DFT results

Within PBEsol, Sc2MgZn (space group P4/mmm) is found to have a wavenumber of the lowest-lying optical phonon at the Brillouin zone centre (negative if imaginary) of 149.6 cm-1, a basal-plane ρe-ph at 300 K of 58.53 uOhm cm, a ρc (phonon-limited, 300 K) of 36.76 uOhm cm, a λep of 0.300 and an electronic MFP λe (T = 300 K) of 3.844 nm.
AlCuNiHf (space group F4̄3m, no. 216) was studied in MACE-MPA-0 (machine-learned potential), where its wavenumber of the lowest-lying optical phonon at the Brillouin zone centre (negative if imaginary) equals 122.2 cm-1.
Within r2SCAN, MgSnTe2 (space group R-3m) (at 2 GPa) is found to have a wavenumber of the lowest-lying optical phonon at the Brillouin zone centre (negative if imaginary) of 50.26 cm-1.
Within PBEsol, ZnAlPS (space group R3m) is found to have a wavenumber of the lowest-lying optical phonon at the Brillouin zone centre (negative if imaginary) of 85.04 cm-1, an average electronic part of the relative permittivity of 7.152, an in-plane (⊥ c) lattice thermal conductivity at 300 K of 22.42 W/(m·K), a directionally averaged long-wavelength refractive index of 2.674 and a birefringence Δn (ne − no) of 0.004.
Within HSE06, Cs5F4I (space group C2/m) is found to have a wavenumber of the lowest-lying optical phonon at the Brillouin zone centre (negative if imaginary) of 25.79 cm-1.
Within r2SCAN, AlIn₃As₂Sb₂ (space group P3m1, no. 156) (uniaxial [0001] strain of +2%) is found to have a wavenumber of the lowest-lying optical phonon at the Brillouin zone centre (negative if imaginary) of 30.34 cm-1.
Within PBEsol, Zn₇MgO₈ (space group P3m1, no. 156) (+1.5% equibiaxial strain in (0001)) is found to have a wavenumber of the lowest-lying optical phonon at the Brillouin zone centre (negative if imaginary) of 87.27 cm-1.
Within r2SCAN, AlZnMgEu (space group F4̄3m, no. 216) (at a pressure of 1.5 GPa) is found to have a wavenumber of the lowest-lying optical phonon at the Brillouin zone centre (negative if imaginary) of 119.8 cm-1.
Within PBEsol+SOC, In₂Au (space group Fm3̄m, no. 225) is found to have a wavenumber of the lowest-lying optical phonon at the Brillouin zone centre (negative if imaginary) of 118.6 cm-1.
Ru₂CaS₄O₂ (space group C2, no. 5) was studied in MACE-MPA-0 (machine-learned potential), where its wavenumber of the lowest-lying optical phonon at the Brillouin zone centre (negative if imaginary) equals -44.53 cm-1.
Sn3SSe3Te2 (space group P3m1) (on the lattice of Zr3SSe3Te2) was studied in rVV10, where its wavenumber of the lowest-lying optical phonon at the Brillouin zone centre (negative if imaginary) equals 19.68 cm-1.
Within r2SCAN, AlPtMoW (space group F4̄3m, no. 216) is found to have a wavenumber of the lowest-lying optical phonon at the Brillouin zone centre (negative if imaginary) of 131.2 cm-1.